the reaction SiH2Cl2* → SiH2Cl* + Cl* on Si-terminated C54-TiSi2(111) precovered with 8.8 Br per nm², 1.36 nm² cell by optB88-vdW//rev-vdW-DF2 (remark: the same calculation in rev-vdW-DF2 missed its lab check on clean surfaces' barriers; the layer has a lower arrangement that the search missed; the surface itself rearranges; counts from the reactant's rearranged layer; the top may be too high, as its layer is in a higher form than the reactant's; the search may have missed a lower arrangement of the layer; may include a further rebuilding of the surface; the layer is metastable; only an estimate, as no saddle converged; it binds differently on the clean surface; the clean surface's value is doubtful) → energy of the transition state less that on the clean surface, both relative to the gas 2.82 eV
gas-phase DEA reaction ZrHCl2 + e⁻ → ZrHCl⁻ + Cl by PBE0-D3(BJ)//ωB97X-D3(BJ) (remark: not checked against measurements) → thermochemical threshold energy at 0 K 4.34 eV
polar orthorhombic (Pca21) HfO2 with Sc on 6.25% of the cation sites and compensating vacancies on 1.56% of the O sites, epitaxially strained to the (001) plane of the polar phase at -3% biaxial strain, in its own lowest-energy orientation, single Hf30Sc2O63 SQS by r²SCAN+rVV10 (remark: not checked against measurements) → shortest edge of the pseudocubic cell 4.868 Å, middle edge of the pseudocubic cell 5.067 Å, longest edge of the pseudocubic cell 5.284 Å
amorphous InGaZnO4 with a low mass density of 4.75 g cm⁻³, In atom (bonded to 5 O; 3.73 Å from the defect) at interstitial H (charge +1; as a hydroxyl; nearest metals Ga at 2.4 Å, In at 2.7 Å, Zn at 2.9 Å, In at 2.9 Å and Zn at 3.2 Å) by HSE06 on r²SCAN geometries (remark: such values missed their lab check, which had only other elements; a learned potential made the glass) → quadrupole coupling C_Q of ¹¹⁵In 247 MHz
amorphous phase of In-Ga-Zn-O with 2:1:1 cation stoichiometry, In atom (with a share of the trapped electrons; neighbours O at 2.11, 2.11, 2.35 and 2.43 Å; nearest metal Ga at 2.74 Å; 2.82 Å from the defect) at interstitial H (charge -1; as a hydroxyl; nearest metals In at 2.5 Å, In at 2.7 Å, Zn at 2.7 Å, In at 2.8 Å and Ga at 3.0 Å) by HSE06 on r²SCAN geometries (remark: such values missed their lab check, which had only other elements; a learned potential made the glass; metals trap two of the electrons, and in HSE06 such forms are almost never as stable as charge +1; includes a lasting rearrangement of the glass) → quadrupole coupling C_Q of ¹¹⁵In -391 MHz, field-gradient asymmetry η 0.57
a-SiO2 (4.1 OH/nm²), reaction Mo(cht)(CO)3 → Mo(cht)(CO)2* + CO (Mo(cht)(CO)3 = tricarbonyl(cycloheptatriene)molybdenum) at a full inhibitor layer of trimethoxy(propyl)silane (bound by Si(nPr)(OMe)3 + H* → SiC5H13O2* + CH4O; 2.8 per nm²), less one molecule per cell,, at a gas pressure of 10 Pa, in a 1.45 nm² simulation cell by transition-state theory on rev-vdW-DF2//r²SCAN+rVV10 (remark: not checked against measurements; one patch of a glass that a learned potential made; the slab has a lower form; with estimated vibrations) → Arrhenius activation energy of desorption of the gaseous product (250 °C) 0.17 eV, log10 of the rate constant of desorption of the gaseous product in s⁻¹ (250 °C) 11.9
Si–O bond scission in Si(OSiH3)(OH)2-OSiH3, a molecular model of SiO2, via acidic hydrolysis with H3O⁺ in water, explicit solvation by 3 further H2O, 1 mol dm⁻³ etchant, by an associative mechanism by r²SCAN-D4/SMD//B3LYP-D4 (remark: this method missed its lab check; probably too high, as the hydronium must stay beside the bond) → Gibbs energy of the product complex relative to the separated reactants (25 °C) 46.9 kJ/mol
HCO(ads) → CH(ads) + O(ads) on NiAl(110) with mixed Al/Ni termination by harmonic transition-state theory on rev-vdW-DF2 (remark: this method missed its lab check on barriers) → log10 of the forward rate constant in s⁻¹ (200 °C) 6.8, log10 of the forward rate constant in s⁻¹ (300 °C) 7.9, log10 of the forward rate constant in s⁻¹ (400 °C) 8.6, log10 of the backward rate constant in s⁻¹ (300 °C, per site at unit coverages) -1.0
m-HfO2(-111), clean surface, etch step CH3Cl(g) → CH3 (on 1 O) + Cl (on 1 Hf) (CH3Cl breaking its C-Cl bond), periodic surface cell, 1.31 nm² in area by rev-vdW-DF2//r²SCAN+rVV10 (remark: not checked against measurements) → adsorption energy before reaction (negative if bound) -0.66 eV, reaction energy (from the separated reactants to the product) -1.64 eV
gas-phase electron-impact dissociative ionization SiF(OH)2 + e⁻ → F⁺ + Si(OH)2 + 2e⁻ by B2GP-PLYP-D3(BJ)//ωB97X-D3(BJ) (remark: not checked against measurements) → thermochemical threshold energy at 0 K 21.93 eV
amorphous silicon oxycarbide with 9% C and no H (modelled as Si42C10O64), reaction Si-C + HF → Si-F + H-C of one molecule with one Si-C bond, mean over 3 typical bonds by rev-vdW-DF2 on r²SCAN+rVV10 geometries (remark: barely checked against measurements; the glass is a bond-switching model; probably about 0.2 eV too low, to judge by coupled cluster on molecules) → transition-state energy (relative to the free gas and the empty glass) 2.07 eV, activation barrier (from the molecule's lowest state beside the bond) 2.18 eV
amorphous In-Ga oxide (In:Ga = 2:1), In atom (bonded to 6 O; 3.03 Å from the defect) at interstitial H (charge +1; as a hydroxyl; nearest metals In at 2.4 Å, In at 2.6 Å, In at 2.7 Å, In at 2.7 Å and Ga at 2.9 Å) by LAK on r²SCAN geometries (remark: such values missed their lab check, which had only other elements; a learned potential made the glass) → quadrupole coupling C_Q of ¹¹⁵In -209 MHz
Si(001)-2x1:Cl, reaction Si2H6(g) + Cl* → SiH3* + SiH3Cl(g) (exchange with a surface group; the two bonds swap partners) at a surface Si atom, slab model with a 2.36 nm² lateral cell by transition-state theory on ωB97M-V//r²SCAN+rVV10 (remark: not checked against measurements) → log10 of the rate of crossing the barrier in s⁻¹ (from the gas at 1 Torr, per free site, 400 °C) -14.8, log10 of the rate of crossing the barrier in s⁻¹ (from the gas at 1 Torr, per free site, 600 °C) -11.0, log10 of the rate of crossing the barrier in s⁻¹ (from the gas at 1 Torr, per free site, 800 °C) -8.6, log10 of the rate of crossing the barrier in s⁻¹ (from the gas at 1 Torr, per free site, 1000 °C) -6.9, log10 of the rate constant of crossing the barrier in s⁻¹ (from the adsorbed state, 400 °C) -6.8, log10 of the rate constant of crossing the barrier in s⁻¹ (from the adsorbed state, 600 °C) -2.8
isolated neutral N–Si atom pair, lowest-energy electronic state found by scalar-relativistic r²SCAN → highest occupied orbital energy (0.1 Å apart) -2.50 eV, highest occupied orbital energy (0.125 Å apart) -2.44 eV, highest occupied orbital energy (0.2 Å apart) -2.03 eV, highest occupied orbital energy (0.25 Å apart) -3.62 eV, highest occupied orbital energy (0.3 Å apart) -4.07 eV, highest occupied orbital energy (0.35 Å apart) -3.84 eV
aqueous-phase reaction of F⁻ with SiH2(OH)-SiH(SiH3)2 (Si cluster model) that breaks the Si-Si bond, explicit solvation by 3 further H2O, 1 mol dm⁻³ etchant, by an associative mechanism by LC-ωPBE-D3(BJ)/SMD//B3LYP-D4 (remark: this method missed its lab check; the change with temperature is unreliable) → log10 of the Eyring rate per bond in s⁻¹ (80 °C, 1 mol/L of etchant) 2.8
Mg3Ir (P63/mmc), r2SCAN structure by HSE06 + Boltzmann transport with a constant mean free path (remark: the same calculation in r2SCAN missed its lab check) → apparent carrier density from the size of the mean Hall coefficient at 295 K 7.75 ×10²² cm⁻³, Hall mobility at 295 K per nm of mean free path 0.540 cm²/(V s)
a-Al2O3 (7.2 OH/nm²), F atom (bonded to W; one of 6 alike) of intact adsorbed WF6, coverage = 0.90/nm2 by HSE06 ΔSCF on r²SCAN+rVV10 geometries (remark: its lab check passed, but had no case like this; one small patch, and a learned potential made the glass; the surface is metastable, as it has a lower form; a bond of the surface opens; less sure, as electrons probably drifted into a level that the hole pulls down) → core-level F 1s binding energy (from the vacuum level of the adsorbate-free surface, calibrated to one measured line) 691.03 eV
antifluorite dirhodium phosphide by RPBE (remark: not checked against measurements) → product ρλ of resistivity and mean free path (constant mean free path) 9.86 ×10⁻¹⁶ Ω m²
orthorhombic dinickel silicide(111) surface (Pnma, #62), outer planes as cut: Ni/Ni/Ni/Ni at depths of 0.0/0.2/0.3/0.4 Å, axes: 5.0 × 3.7 × 7.0 Å by RPBE//rev-vdW-DF2 (remark: not checked against measurements) → work function 4.54 eV [experiment: Ni2Si (Pnma): work function = 4.94 eV]
NiCl2(10-14), ligand transfer Cl* + Si(CH3)3(NMe2) → NMe2* + SiCl(CH3)3, which hands NMe2 to a top Ni atom (originally bonded to 5 Cl), 1.44 nm² cell by r²SCAN+rVV10 (remark: not checked against measurements; its electronic state is in doubt) → reaction energy (from the separated reactants to the adsorbed products, before desorption) 0.48 eV
pristine Cu2O(111), ordered monolayer of the alcohol C8H18O (R-OH → RO* + H*, R = octyl, H* on a surface anion) by r²SCAN+rVV10 on rev-vdW-DF2 geometries (remark: this kind of calculation missed its lab check; a non-stoichiometric surface may be more stable; at one density or more, not every molecule is bonded to the surface; at one density or more, protons moved, so the layer isn't quite the equation's product; at one density or more, includes a rearrangement of the surface) → packing density with the lowest energy per molecule (out of 3.23 and 4.84) 3.23 molecules/nm²
amorphous phase of In-Ga-Zn-O with 1:4:1 cation stoichiometry, O atom (bonded to 3 Ga and 1 Zn at 1.93 to 2.10 Å), defect-free quenched configuration #2 by r2SCAN (remark: such values missed their lab check; a learned potential made the glass) → quadrupole coupling C_Q of ¹⁷O 2.64 MHz, field-gradient asymmetry η 0.63
gas-phase ion-pair formation e⁻ + Al(SiMe3)Cl2 → Al(SiMe3)Cl⁺ (rearranged) + Cl⁻ + e⁻ by B2GP-PLYP-D3(BJ)//ωB97X-D3(BJ) (remark: not checked against measurements) → thermochemical threshold energy at 0 K 7.37 eV
F on O's site in amorphous Ga-Zn oxide (Ga:Zn = 1:5), at an O site originally bonded to Ga at 1.81 Å, Zn at 1.86 Å, Zn at 1.92 Å by DD-PBE0 (remark: a learned potential made the glass; not checked against measurements; one site in one model) → reaction energy of filling the O vacancy (negative if favourable) (from ½F2, charge 0 when empty and +1 when filled, Fermi level at the conduction band minimum) -3.71 eV, reaction energy of filling the O vacancy (negative if favourable) (from ½F2, charge +2 when empty and +1 when filled, Fermi level at the conduction band minimum) -4.64 eV